Calculated properties

[RPBE on r2SCAN geometries] tantalum carbide (space group Fm-3m, no. 225), gallium diffusion via vacancies, replacing carbon, with a carbon-site vacancy as its partner (remark: not checked against measurements; activation energies built on it missed their lab check): migration barrier (in all three dimensions) = 3.23 eV, top of the highest hop in which the guest moves (above the lowest guest-vacancy pair) = 3.23 eV
[r2SCAN with a full core hole] amorphous oxide of In and Zn in the atomic ratio 2:1, O atom (neighbours In at 2.10 Å (which has 3 O), In at 2.10 Å (5 O), In at 2.24 Å (6 O); 2.3 Å from the defect) at an O vacancy (charge 0; the missing O was bonded to 4 In; nearest metals In at 1.4 Å, In at 2.0 Å, In at 2.4 Å, In at 2.8 Å and Zn at 3.7 Å), broadening of 1 eV, energy axis shifted so the ZnO peak matches experiment (remark: such values missed their lab check; a learned potential made the glass): onset of the O K-edge absorption (where the cross-section reaches 0.25 Mb) = 530.79 eV, centroid of the O K-edge absorption (over 528 to 548 eV) = 538.27 eV, peak energy of the O K-edge absorption (1st of 4 peaks) = 532.1 eV, peak energy of the O K-edge absorption (2nd of 4 peaks) = 533.4 eV, peak energy of the O K-edge absorption (3rd of 4 peaks) = 537.4 eV, peak energy of the O K-edge absorption (4th of 4 peaks) = 545.2 eV
[HSE06 + one-dimensional multiphonon theory] tetragonal STO, titanium-site vacancy, total magnetic moment 1 μB for q = -1 and 0 μB for q = -2, metastable configuration at q = -2 (remark: one charge is never the lowest (negative U); depends on the cell's size; may include a distortion of the host itself; other routes probably dominate; such values missed their lab check badly, and real capture can be far faster): direct multiphonon capture cross-section at 300 K (electron capture at charge -1) = 1.1e-16 cm², direct multiphonon capture cross-section at 150 K (electron capture at charge -1) = 1.6e-16 cm², direct multiphonon capture cross-section at 450 K (electron capture at charge -1) = 8e-17 cm², direct multiphonon capture coefficient at 300 K (electron capture at charge -1) = 1.2e-09 cm³/s, activation energy of the capture cross-section near 300 K (electron capture at charge -1) = -0.02 eV
[harmonic transition-state theory on rev-vdW-DF2] reaction SiH2Cl2* → SiH2Cl* + Cl* on Si-terminated PtSi(011) (axes b < a < c) precovered with 6.3 Cl per nm², surface cell area 1.58 nm² (remark: this method missed its lab check on clean surfaces' barriers; the layer rearranges into a higher form than its reference, and a lower one may exist; the surface itself rearranges; the barrier may be too high, as the path starts above the reactants' lowest state): log10 of the backward rate constant in s⁻¹ (300 °C, per site at unit coverages) = 0.1
[LC-ωPBE-D3(BJ)/SMD//B3LYP-D4] aqueous cleavage of the Sn-O bond of Sn(CH3)2(OH)-OSn(OH)2CH3 (a cluster model of a tin-oxo resist) by acid hydrolysis with H3O⁺, hydrolysis reaction, 3 additional explicit waters, etchant concentration 1 mol/L (remark: this method missed its lab check; the change with temperature is unreliable; rough, as its top isn't a saddle; the metal has fewer neighbors than in many solids, so may react far more easily than its film; the metal may hold too few waters; ωB97M-V's barriers on metals are below measured ones; forms with a further bridge, which can be much lower, were left out): log10 of the Eyring rate per bond in s⁻¹ (80 °C, 1 mol/L of etchant) = 8.0, log10 of the Eyring rate per bond in s⁻¹ (160 °C, 1 mol/L of etchant) = 9.1
[detailed balance with unit sticking on r2SCAN+rVV10//rev-vdW-DF2] c-CH2CH2CH2CH2CH2CH2 on RuAl(110) with mixed Al/Ru termination (remark: the same calculation in rev-vdW-DF2 missed its lab check on binding energies; the slab's lower magnetic state isn't used): log10 of the desorption rate constant in s⁻¹ (200 °C) = 6.8, log10 of the desorption rate constant in s⁻¹ (300 °C) = 8.3, log10 of the desorption rate constant in s⁻¹ (400 °C) = 9.3
[r2SCAN on HSE06 geometries] aluminum nitride, palladium at the aluminum position, charge +1, spin 1, about C3v symmetry, nucleus: Al with 4 N at 1.87 to 1.89 Å, 3.18 Å from the atom with the most spin, mean of 6 alike: quadrupole coupling eQVzz/h of ²⁷Al = -2.50 MHz, net spin on the atom (in its Voronoi cell) = 0.009 electrons
[harmonic transition-state theory on rev-vdW-DF2] bond-breaking step BH3* → BH2* + H* on chlorine-precovered iridium (111), 7.8 Cl nm⁻², surface cell area 1.03 nm² (remark: this method missed its lab check on clean surfaces' barriers; the search may have missed a lower arrangement of the layer; any barrier to entering the layer is left out; the saddle is mainly another motion than the bond's breaking; further bonds break past the saddle): log10 of the reaction probability per collision from the gas (300 °C, if the layer doesn't block it) = 0.0
[ωB97X-D3(BJ)] the gas-phase abstraction Ru(CH3)Cp(CO)2 + CH3 → Ru(CH2)Cp(CO)2 + CH4: Hirshfeld charge on the Ru in the first product = 0.33 e, C-H distance (new bond in the second product) = 1.10 Å, C-H Mayer bond order (new bond in the second product) = 1.00, Hirshfeld charge on the C in the second product = -0.17 e
[transition-state theory on PBEsol with r2SCAN+rVV10's prefactor] isolated W adatom on Cu(110) under 3% biaxial tensile strain (remark: not checked against measurements; the adatom is metastable, as it's lower once it enters or rearranges the surface; functionals disagree on its spin; the prefactor is assumed, and may be tenfold off): rate per path of exchange with a surface atom (25 °C) = 1.6e+10 s⁻¹, rate per path of exchange with a surface atom (100 °C) = 4.2e+10 s⁻¹
[r2SCAN+rVV10] SnCl4 adsorbed on Si(111), with one H on each top Si atom, coverage 0.87 per nm², intact: shortest nonbonded distance from adsorbate Sn to surface H = 2.98 Å, largest change in Sn-Cl bond length on adsorption = 0.003 Å
[r2SCAN on r2SCAN+rVV10 geometries] amorphous Ta2O5 with 4.7 OH per nm², C atom (in C6H16HfN2; bonded to 2 H, N and C; one of 2 alike) of the adsorbed product of the step O-H* + O-Hf(NEtMe)3* → (O)2Hf(NEtMe)2* + HNEtMe (earlier: Hf(NEtMe)4 binds at O-H and loses NEtMe as HNEtMe), coverage 0.79 per nm² (remark: one small patch, and a learned potential made the glass; the surface is metastable, as it has a lower form; the product may have lower forms): Bader charge of C (ground state) = 0.40 e, Bader charge of C (with the core hole, counting its charge) = -0.73 e, adsorbate's gain of Bader electrons with the core hole (which overstates the charge transfer) = 0.11
[HISS + transition-state theory with a kT/h prefactor] a C dangling bond (backed by three Si) near the interface of SiO2 on the polar faces of 4H-SiC, 0.8 Å into the 4H-SiC from interface 2, the C face, (000-1), of 4H-SiC against SiO2, total charge +1, reaction: C-H → bare C + H in a nearby bond (remark: one path at one site in one model; the products have a lower arrangement; the same calculation in HSE06 missed its lab check): log10 of the zero-point-corrected reverse rate per second (at 125 °C) = 4.7, log10 of the zero-point-corrected reverse rate per second (at 400 °C) = 8.3
[RPBE on r2SCAN geometries] ZrB2 (space group P6/mmm), Ti migration by the vacancy mechanism, on Zr's site, paired with a vacancy of Zr (remark: the same calculation in r2SCAN missed its lab check; may not be converged with the cell's size): activation energy of diffusion at a fixed vacancy concentration = 5.61 eV
[DFT-HSE06] oxygen vacancy in amorphous In–Ga–Zn–O (In:Ga:Zn = 1:3:2), sample size 32 (sites that can act as electron traps), Fermi level at EC (remark: a learned potential made the glass; not checked against measurements): share of sites whose stable charge is +2 = 16 %
[harmonic transition-state theory on RPBE//rev-vdW-DF2] breakdown of CHCHCHCCH already adsorbed on Co/Si-terminated CoSi2(110) into CHCCH* and C2H2*: log10 of the forward rate constant in s⁻¹ (200 °C) = -5.5, log10 of the forward rate constant in s⁻¹ (300 °C) = -2.3, log10 of the forward rate constant in s⁻¹ (400 °C) = 0.0, log10 of the backward rate constant in s⁻¹ (300 °C, per site at unit coverages) = 2.4
[RPBE] Ge dangling bond with three Ge back-bonds in the near-interface region of Ge(001) covered by GeO2, 1.5 Å into the Ge from interface 2, total charge 0, reaction: Ge-H + H′2 → Ge-H′ + HH′ (remark: one path at one site in one model; not checked against measurements): energy of the initial state relative to the neutral passivated site alone and H2 in the gas = 0.61 eV, energy of the transition state relative to the neutral passivated site alone and H2 in the gas = 2.27 eV, energy of the final state relative to the neutral passivated site alone and H2 in the gas = 0.63 eV
[r2SCAN+rVV10//rev-vdW-DF2] H2O* → OH* + H* on Ru(0001) precovered with 1.3 cod nm⁻², 1.59 nm² cell, cod: 1,5-cyclooctadiene (remark: the same calculation in rev-vdW-DF2 missed its lab check on clean surfaces' barriers; any barrier to entering the layer is left out): energy of the transition state relative to the gas-phase reactant = 0.08 eV
[DFT-HSE06] oxygen vacancy close to the interface between amorphous Al2O3 and (-201) β-Ga2O3, β-Ga2O3 side of interface 1, 3.3 Å deep, site bound to 3 Ga atoms (remark: one site in one model; this method missed its lab check): isotropic Ga-69 hyperfine coupling of the atom with the most spin (charge state +1) = 2376.5 MHz
[PBEsol ΔSCF on r2SCAN+rVV10 geometries] hydroxylated (010) face of beta-Ga2O3 bearing 5.8 terminal and 5.8 bridging OH groups per square nanometer, surface O atom (bonded to H and Ga, and to Zr of the adsorbate; accepting an H bond from O; 0.6 Å below the adsorbate-free surface's top heavy atom) beside the adsorbed product of the step O-H* + Zr(NMe2)4 → O-Zr(NMe2)3* + HNMe2, coverage 0.73 × 10¹⁴ cm⁻² (remark: its lab check passed, but had no case like this; the product may have lower forms): core-level O 1s binding energy (from the vacuum level of the adsorbate-free surface, calibrated to one measured line) = 536.33 eV, core-level O 1s binding-energy shift (relative to the substrate's own line) = 0.56 eV
[PBEsol at r2SCAN's lattice] cubic boron arsenide (space group F-43m, no. 216), boron-site vacancy complexed with carbon at the arsenic position, charge 0, C3v symmetry, local vibrational mode: the 3rd highest of 5, mostly of atoms other than the defect's C, 2-fold degenerate, in a phonon gap (remark: its lab check passed, but had no case like this; another spin is lower in r2SCAN): harmonic wavenumber (64-site cell, one k-point) = 528 cm-1
[DFT-HSE06] corundum (aluminum oxide), oxygen-site vacancy complexed with fluorine at the oxygen position, total magnetic moment 0 μB for q = +3 and 1 μB for q = +2, metastable configuration at q = +2 (remark: the pair isn't bound at some charges): mass-weighted displacement ΔQ between the charge states (+3/+2) = 2.11 amu^½ Å, largest displacement of an atom between the charge states (+3/+2) = 0.23 Å
[HSE06 on r2SCAN geometries] amorphous InGaZnO_x (In/Ga/Zn molar ratio 5/1/6), O atom (bonded to 1 In and 3 Zn; 2.92 Å from the defect) at an O vacancy with one H 2.6 Å away (charge -1; as H on metal; the missing O was bonded to 2 In and 2 Zn; the metals nearest to the vacant site are In at 1.6 Å, In at 1.9 Å, Zn at 2.6 Å, Zn at 2.7 Å and Zn at 2.9 Å) (remark: such values missed their lab check; a learned potential made the glass; it may ionize in a larger cell; metals trap two of the electrons, and in HSE06 such forms are almost never as stable as charge +1): quadrupole coupling C_Q of ¹⁷O = -2.00 MHz
[RPBE//r2SCAN+rVV10] hydroxylated monoclinic HfO2(001), with 7.6 bridging OH per nm², reaction O-H* + O-Ta(NMe2)4* → (O)2Ta(NMe2)3* + HNMe2 (later ligand exchange; following O-H* + Ta(NMe2)5 → O-Ta(NMe2)4* + HNMe2; the grafted Ta is bonded to two O and one OH of the surface), 1.06 nm² supercell (remark: r2SCAN+rVV10 missed its lab check on barriers; a higher saddle may lie on the way; other bonds change too; the path ends above the lowest product, and the step's own rise may be far lower): overall barrier (largest rise from any state to a later one, desorption included) = 0.32 eV
[DFT-r2SCAN] a-InGaZnO4 model prepared by cooling at 3 K/ps, 16 O atoms (those within 4 Å of the defect) at an O vacancy holding one H (charge -1; as H on metal; the missing O was bonded to 1 In, 1 Ga and 1 Zn; nearest metals Ga at 1.6 Å, In at 1.9 Å, Zn at 1.9 Å, Ga at 3.2 Å and In at 3.5 Å) (remark: not checked against measurements; a learned potential made the glass; metals trap two of the electrons, and in HSE06 such forms are almost never as stable as charge +1; includes a lasting rearrangement of the glass; without the cell's charged background, about 0.2 eV higher per unit of positive charge): mean initial-state O 1s binding-energy shift (relative to the same atoms without the defect) = -0.09 eV
[ωB97M-V/SMD//B3LYP-D4] acid hydrolysis of the Si–N bond in the SiCN cluster model Si(OH)3-N(CH3)SiH3 by aqueous H3O⁺, associative attack at 1 molar etchant, with 3 more water molecules included explicitly (remark: this method missed its lab check; ωB97M-V's Si-N barriers are far below those from measured etch rates): Gibbs energy barrier at 25 °C (largest rise from the reactants or any minimum reached first) = 32.2 kJ/mol, log10 of the Eyring rate per bond in s⁻¹ (25 °C, 1 mol/L of etchant) = 7.2, log10 of the second-order Eyring rate constant per bond in L mol⁻¹ s⁻¹ (25 °C, dilute limit) = 7.2
[RPBE-D3//r2SCAN+rVV10] Sn(NMe2)4 adsorbed on hydroxylated wurtzite ZnO(10-10), with 3.0 terminal OH, 3.0 bridging OH and 3.0 H2O per nm², coverage 0.75 per nm², intact (remark: not checked against measurements; at best metastable, as a reacted form is lower in r2SCAN+rVV10): adsorption energy (negative if bound) = -1.10 eV
[ωB97X-D3(BJ)] product complex of the gas-phase oxygen transfer IrCl3 + N2O → IrOCl3 + N2, triplet spin state: net spin population on the first reactant's atoms = 1.49
[DFT-HSE06] ZnTe (space group F-43m), P on Te's site next to a vacancy of Zn, in its lowest form at each charge (remark: the pair may not be bound; not checked against measurements): isotropic principal value of the elastic dipole (positive if it expands the crystal) (charge -2, Fermi level at the valence band top) = -7.4 eV
[r2SCAN ΔSCF on r2SCAN+rVV10 geometries] hydroxylated monoclinic ZrO2(-111) surface (4.5 bridging OH/nm²), surface O atom (bonded to 2 Zr, and to Zr of the adsorbate; 0.4 Å below the adsorbate-free surface's top heavy atom) beside the adsorbed product of the step (O)2Zr(NEtMe)2* + H2O → (O)2Zr(NEtMe)(OH)* + HNEtMe (earlier: Zr(NEtMe)4 binds at O-H and loses NEtMe as HNEtMe, then the grafted group loses NEtMe as HNEtMe to another O-H), coverage 0.75 × 10¹⁴ cm⁻² (remark: its lab check passed, but had no case like this; the product may have lower forms): core-level O 1s binding energy (from the vacuum level of the adsorbate-free surface, calibrated to one measured line) = 534.24 eV, core-level O 1s binding-energy shift (relative to the substrate's own line) = -0.42 eV, initial-state part of the O 1s shift (relative to the substrate's own line) = -0.50 eV, final-state (screening) part of the O 1s shift (relative to the substrate's own line) = 0.08 eV
[r2SCAN+rVV10] (Li, Ta)-codoped w-GaN with Li on 4.17% and Ta on 4.17% of cation sites, no applied stress, one quasirandom Ga44Li2Ta2N48 supercell, lowest-energy route found for polarity inversion of 48 f.u., path unconstrained: volume per cation site (at the transition state) = 23.45 Å³, c/a ratio (at the transition state) = 1.641, theoretical band gap (at the transition state) = 2.00 eV
[transition-state theory with Eckart tunneling on PBE0-D3(BJ)//ωB97X-D3(BJ)] homogeneous gas-phase protolytic reaction between TaBr5 and CH3CH2OH producing Ta(CH3CH2O)Br4 and HBr (remark: the same calculation in ωB97M-V missed its lab check on rates; overstated, as the saddle lies below the reactants): log10 of the rate constant in cm³ molecule⁻¹ s⁻¹ (100 °C, high-pressure limit) = -13.2, log10 of the rate constant in cm³ molecule⁻¹ s⁻¹ (200 °C, high-pressure limit) = -13.5, log10 of the rate constant in cm³ molecule⁻¹ s⁻¹ (300 °C, high-pressure limit) = -13.7, log10 of the rate constant in cm³ molecule⁻¹ s⁻¹ (400 °C, high-pressure limit) = -13.8